DFT results

PBEsol run on YAlO3 in R-3c, (11-20) surface, 5.3 Å film finished: ionization potential = 6.39 eV
PBE+D3(BJ) run on rhombohedral S2W, two-dimensional crystal, thickness of 2 layers finished: cleavage energy = 0.57 J/m²
PBE run on orthorhombic ordered Si0.5Ge0.5O2(110) in C222_1, 10.0 Å slab (remark: doubtful: the cells may differ in a second way, such as a distortion that only some of them made, so their differences needn't come from the stated change) finished: theoretical smallest direct gap = 3.718 eV
PBE run on rock-salt LaSb(110) in Fm-3m, 11.4 Å slab (remark: doubtful: it includes the strain energy of another functional's geometry) finished: surface energy = 0.93 J/m²